We ran transition-state theory on rev-vdW-DF2//r²SCAN+rVV10 on the reaction O-H* + Ru(EtCp)(NC4H4) → O-Ru(EtCp)* + pyrrole (Ru(EtCp)(NC4H4) = (ethylcyclopentadienyl)(pyrrolyl)ruthenium) at a full inhibitor layer of bis(dimethylamino)dimethylsilane (bound by SiMe2(NMe2)2 + H* → SiC4H12N* + C2H7N; 2.1 per nm²) on amorphous SiO2 with 4.1 OH/nm² (10 Pa gas pressure, 1.45 nm² cell) (remark: not checked against measurements; no saddle was found; one patch of a glass that a learned potential made; the products lie above the transition state; the slab has a lower form; with estimated vibrations) and found that its log10 of the reactive sticking probability at 250 °C is -13.4.

When the gas-phase silylation WBr5 + SiH4 → W(SiH3)Br4 + HBr is calculated with transition-state theory with Eckart tunneling on ωB97M-V//ωB97X-D3(BJ) (remark: not checked against measurements; a structure keeps a stray imaginary mode; strong spin-orbit coupling is left out), the base-10 logarithm of the high-pressure-limit probability of reaction per collision at 100 °C is -16.9, the base-10 logarithm of the high-pressure-limit probability of reaction per collision at 200 °C is -14.1, the base-10 logarithm of the high-pressure-limit probability of reaction per collision at 300 °C is -12.3 and the base-10 logarithm of the high-pressure-limit probability of reaction per collision at 400 °C is -11.0.

We ran transition-state theory on HSE06-D3(BJ)//r²SCAN+rVV10 on the reaction N-H* + MoCl5 → N-MoCl4* + HCl at a full inhibitor layer of (dimethylamino)trimethylsilane (bound by SiMe3(NMe2) + H* → SiC3H9* + C2H7N; 2.5 per nm²) on amorphous Si2N2O with 1.7 NH2, 3.4 OH and 3.4 NH per nm² (1.18 nm² cell, gas at 10 Pa) (remark: not checked against measurements; its edge-sharing tetrahedra may be unusually reactive; one patch of a glass that a learned potential made; the slab has a lower form; with estimated vibrations) and found that its log10 of the reactive sticking probability at 400 °C is -6.3.

When the reaction nPrCOOH → C4H7O* + O* + H* (in which further bonds part too; nPrCOOH = butanoic acid) on pristine W(110) (10 Pa gas pressure, 1.13 nm² cell) is calculated with transition-state theory on r²SCAN+rVV10 (remark: this method missed its lab check on sticking probabilities; with estimated vibrations), the log10 of the reactive sticking probability at 250 °C is 0.0.

We ran transition-state theory on r²SCAN+rVV10 on the reaction Mo(C6H6)2 → Mo(C6H6)* + C6H6 at a full inhibitor layer of acetic acid (bound by AcOH + OH* → C2H3O2* + H2O; 5.4 per nm²), less one molecule per cell, on amorphous Al2O3 with 7.2 OH/nm² (10 Pa gas pressure, 1.11 nm² cell) (remark: not checked against measurements; a lower path may exist; a structure isn't fully relaxed; an unconfirmed saddle; one patch of a glass that a learned potential made; the reference layer relaxed to a lower form; the slab has a lower form; with estimated vibrations) and found that its log10 of the reactive sticking probability at 250 °C is -22.7.

We ran transition-state theory with Eckart tunneling on ωB97M-V//ωB97X-D3(BJ) on the gas-phase addition pathway from WO2Cl2 + H2 to WH(O)(OH)Cl2 (remark: not checked against measurements; may be far slower at low pressure) and found that its base-10 logarithm of the high-pressure-limit probability of reaction per collision at 100 °C is -23.7, its base-10 logarithm of the high-pressure-limit probability of reaction per collision at 200 °C is -19.6, its base-10 logarithm of the high-pressure-limit probability of reaction per collision at 300 °C is -16.9 and its base-10 logarithm of the high-pressure-limit probability of reaction per collision at 400 °C is -14.9.

When the reaction OH* + Hthd → thd* + H2O (Hthd = 2,2,6,6-tetramethyl-3,5-heptanedione (enol)) on amorphous HfO2 with 6.7 OH/nm² (10 Pa gas pressure, 2.39 nm² cell) is calculated with transition-state theory on optB88-vdW//r²SCAN+rVV10 (remark: r2SCAN+rVV10 missed its lab check on sticking probabilities; no saddle was found; one patch of a glass that a learned potential made; with estimated vibrations), the log10 of the reactive sticking probability at 250 °C is 0.0.

When the gas-phase reaction HfCpCl3 + Si(OH)(NH2)3 → Hf(OSi(NH2)3)CpCl2 + HCl (second reactant: a molecular model of a silanol on nitride; surface modeled: silicon nitride) is calculated with transition-state theory with Eckart tunneling on ωB97M-V//ωB97X-D3(BJ) (remark: not checked against measurements; another of the model's groups binds in the highest saddle, which may lie too low; overstated, as the saddle lies below the reactants), the base-10 logarithm of the high-pressure-limit probability of reaction per collision at 100 °C is -4.0, the base-10 logarithm of the high-pressure-limit probability of reaction per collision at 200 °C is -5.0, the base-10 logarithm of the high-pressure-limit probability of reaction per collision at 300 °C is -5.6 and the base-10 logarithm of the high-pressure-limit probability of reaction per collision at 400 °C is -6.0.

We ran transition-state theory on rev-vdW-DF2//r²SCAN+rVV10 on the reaction [C2H3O2]* + TiCl4 → Cl* + [C2H3O2]TiCl3* at a full inhibitor layer of acetic acid (bound by AcOH → C2H3O2* + ½ H2; 7.6 per nm²) on pristine Ru(0001) (10 Pa gas pressure, 1.57 nm² cell) (remark: not checked against measurements; with estimated vibrations) and found that its log10 of the reactive sticking probability at 250 °C is -19.3.

We ran transition-state theory on rev-vdW-DF2//r²SCAN+rVV10 on the reaction [C6H6N]* + Ru(EtCp)2 → EtCp* + [C6H6N]Ru(EtCp)* (Ru(EtCp)2 = bis(ethylcyclopentadienyl)ruthenium) at a full inhibitor layer of aniline (bound by aniline → C6H6N* + ½ H2; 4.5 per nm²), less one molecule per cell, on bare TiN(100) (1.78 nm² cell, gas at 10 Pa) (remark: not checked against measurements; a lower path may exist; from a constrained structure, not a true saddle; with estimated vibrations) and found that its log10 of the reactive sticking probability at 250 °C is -47.5.

When the reaction Mo(PhEt)2 → Mo(PhEt)* + PhEt (Mo(PhEt)2 = bis(ethylbenzene)molybdenum) on NH2/NH-terminated amorphous Si3N4 (4.3 NH2/nm², 4.3 NH/nm²) (10 Pa gas pressure, 1.16 nm² cell) is calculated with transition-state theory on HSE06-D3(BJ)//r²SCAN+rVV10 (remark: r2SCAN+rVV10 missed its lab check on sticking probabilities; a lower path may exist; a structure isn't fully relaxed; an upper limit; from a constrained structure, not a true saddle; its edge-sharing tetrahedra may be unusually reactive; one patch of a glass that a learned potential made; the slab has a lower form; with estimated vibrations), the log10 of the reactive sticking probability at 250 °C is -15.1.

When the gas-phase silylation TaBr5 + SiHCl3 → Ta(SiCl3)Br4 + HBr is calculated with transition-state theory with Eckart tunneling on ωB97M-V//ωB97X-D3(BJ) (remark: not checked against measurements), the base-10 logarithm of the high-pressure-limit probability of reaction per collision at 100 °C is -25.8, the base-10 logarithm of the high-pressure-limit probability of reaction per collision at 200 °C is -21.7, the base-10 logarithm of the high-pressure-limit probability of reaction per collision at 300 °C is -19.0 and the base-10 logarithm of the high-pressure-limit probability of reaction per collision at 400 °C is -17.0.

When the reaction C3H9OSi* + H2O → C3H10OSi + OH* at a full inhibitor layer of (dimethylamino)trimethylsilane (bound by SiMe3(NMe2) + H* → SiC3H9* + C2H7N; 2.8 per nm²) on Cu2O(100) with 5.6 bridging OH/nm² (model of native copper oxide) (10 Pa gas pressure, 1.43 nm² cell) is calculated with transition-state theory on HSE06-D3(BJ)//r²SCAN+rVV10 (remark: r2SCAN+rVV10 missed its lab check on layers' densities and losses; no saddle was found), the log10 of the reactive sticking probability at 250 °C is -10.9.

When the reaction O-H* + Mo(NtBu)2(NMe2)2 → O-Mo(NtBu)2(NMe2)* + HNMe2 (Mo(NtBu)2(NMe2)2 = bis(tert-butylimido)bis(dimethylamido)molybdenum) on hydroxylated m-ZrO2(-111) slab carrying 4.5 bridging OH per nm² (10 Pa gas pressure, 1.33 nm² cell) is calculated with transition-state theory on HSE06-D3(BJ)//r²SCAN+rVV10 (remark: r2SCAN+rVV10 missed its lab check on sticking probabilities; a lower path may exist), the log10 of the reactive sticking probability at 250 °C is 0.0.

We ran transition-state theory with Eckart tunneling on ωB97M-V//ωB97X-D3(BJ) on the abstraction reaction In(CH3)3 + Cl → In(CH2)(CH3)2 + HCl in the gas phase (remark: overstated, as the saddle lies below the reactants; the pair may be trapped as a complex) and found that its base-10 logarithm of the high-pressure-limit probability of reaction per collision at 100 °C is 0.0, its base-10 logarithm of the high-pressure-limit probability of reaction per collision at 200 °C is -0.2, its base-10 logarithm of the high-pressure-limit probability of reaction per collision at 300 °C is -0.5 and its base-10 logarithm of the high-pressure-limit probability of reaction per collision at 400 °C is -0.7.

We ran transition-state theory with Eckart tunneling on ωB97M-V//ωB97X-D3(BJ) on the gas-phase oxidative addition Mo(CH2CHCH2)Cp(CO) + SiH2Cl2 → MoH(CH2CHCH2)(SiHCl2)Cp(CO) (remark: this method missed its lab check on rates; may be far slower at low pressure) and found that its base-10 logarithm of the high-pressure-limit probability of reaction per collision at 100 °C is -7.4, its base-10 logarithm of the high-pressure-limit probability of reaction per collision at 200 °C is -7.2, its base-10 logarithm of the high-pressure-limit probability of reaction per collision at 300 °C is -7.0 and its base-10 logarithm of the high-pressure-limit probability of reaction per collision at 400 °C is -6.9.

When the oxidative addition reaction RhCl(PF3)2 + CH3OH → RhH(CH3O)Cl(PF3)2 in the gas phase is calculated with transition-state theory with Eckart tunneling on ωB97M-V//ωB97X-D3(BJ) (remark: this method missed its lab check on rates; may be far slower at low pressure), the base-10 logarithm of the high-pressure-limit probability of reaction per collision at 100 °C is -15.8, the base-10 logarithm of the high-pressure-limit probability of reaction per collision at 200 °C is -13.6, the base-10 logarithm of the high-pressure-limit probability of reaction per collision at 300 °C is -12.2 and the base-10 logarithm of the high-pressure-limit probability of reaction per collision at 400 °C is -11.1.

We ran transition-state theory with Eckart tunneling on ωB97M-V//ωB97X-D3(BJ) on the gas-phase reaction Hf(CH3O)(MeCp)2(CH3) + cyclo[NHSiH2NHSiH2] → Hf(cyclo[NSiH2NHSiH2])(CH3O)(MeCp)2 + CH4 (second reactant: a molecular model of a silazane ring of two Si; surface modeled: silicon nitride) (remark: not checked against measurements; a structure keeps a stray imaginary mode) and found that its base-10 logarithm of the high-pressure-limit probability of reaction per collision at 100 °C is -15.7, its base-10 logarithm of the high-pressure-limit probability of reaction per collision at 200 °C is -14.0, its base-10 logarithm of the high-pressure-limit probability of reaction per collision at 300 °C is -12.8 and its base-10 logarithm of the high-pressure-limit probability of reaction per collision at 400 °C is -11.9.

When the reaction [C2H5O]* + MoO2Cl2 → Cl* + [C2H5O]MoO2Cl at a full inhibitor layer of ethanol (bound by EtOH + OH* → C2H5O* + H2O; 4.1 per nm²), less one molecule per cell, on amorphous TiO2 with 4.1 OH per nm² (1.46 nm² cell, gas at 10 Pa) is calculated with transition-state theory on r²SCAN+rVV10 (remark: not checked against measurements; no saddle was found; one patch of a glass that a learned potential made; the products lie above the transition state; with estimated vibrations), the log10 of the reactive sticking probability at 400 °C is 0.0.

When the gas-phase protolysis Ti(N(CH3)2)4 + NH3 → Ti(N(CH3)2)3(NH2) + HN(CH3)2 is calculated with transition-state theory with Eckart tunneling on ωB97M-V//ωB97X-D3(BJ) (remark: this method missed its lab check on rates), the base-10 logarithm of the high-pressure-limit probability of reaction per collision at 100 °C is -12.2, the base-10 logarithm of the high-pressure-limit probability of reaction per collision at 200 °C is -10.7, the base-10 logarithm of the high-pressure-limit probability of reaction per collision at 300 °C is -9.7 and the base-10 logarithm of the high-pressure-limit probability of reaction per collision at 400 °C is -9.0.

We ran transition-state theory with Eckart tunneling on ωB97M-V//ωB97X-D3(BJ) on the bimolecular gas-phase exchange SiBr4 + Al(CH3)2Cl → SiBr3Cl + Al(CH3)2Br (remark: not checked against measurements) and found that its base-10 logarithm of the high-pressure-limit probability of reaction per collision at 100 °C is -14.6, its base-10 logarithm of the high-pressure-limit probability of reaction per collision at 200 °C is -12.8, its base-10 logarithm of the high-pressure-limit probability of reaction per collision at 300 °C is -11.5 and its base-10 logarithm of the high-pressure-limit probability of reaction per collision at 400 °C is -10.6.

We ran transition-state theory with Eckart tunneling on ωB97M-V//ωB97X-D3(BJ) on oxygen atom transfer between MoOCl3 and CO to give MoCl3 and CO2 in the gas phase (remark: this method missed its lab check on rates; needs a change of spin, so may be far slower) and found that its log10 of the reaction probability per collision (100 °C, doublet path, high-pressure limit) is -26.0, its log10 of the reaction probability per collision (200 °C, doublet path, high-pressure limit) is -21.6, its log10 of the reaction probability per collision (300 °C, doublet path, high-pressure limit) is -18.7 and its log10 of the reaction probability per collision (400 °C, doublet path, high-pressure limit) is -16.7.

When the gas-phase ligand exchange Ir(acac)(cod) + SiH2Cl2 → Ir(cod)Cl + SiH2ClOC(CH3)(CHC(CH3)(O)) (acac: acetylacetonate, cod: 1,5-cyclooctadiene) is calculated with transition-state theory with Eckart tunneling on ωB97M-V//ωB97X-D3(BJ) (remark: not checked against measurements), the base-10 logarithm of the high-pressure-limit probability of reaction per collision at 100 °C is -14.7, the base-10 logarithm of the high-pressure-limit probability of reaction per collision at 200 °C is -13.0, the base-10 logarithm of the high-pressure-limit probability of reaction per collision at 300 °C is -11.8 and the base-10 logarithm of the high-pressure-limit probability of reaction per collision at 400 °C is -11.0.

When RuCl4 + CH3OH → Ru(CH3O)Cl3 + HCl (gas-phase protonolysis) is calculated with transition-state theory with Eckart tunneling on ωB97M-V//ωB97X-D3(BJ) (remark: this method missed its lab check on rates; a ground state's spin is unsure), the base-10 logarithm of the high-pressure-limit probability of reaction per collision at 100 °C is -6.9, the base-10 logarithm of the high-pressure-limit probability of reaction per collision at 200 °C is -6.4, the base-10 logarithm of the high-pressure-limit probability of reaction per collision at 300 °C is -6.0 and the base-10 logarithm of the high-pressure-limit probability of reaction per collision at 400 °C is -5.7.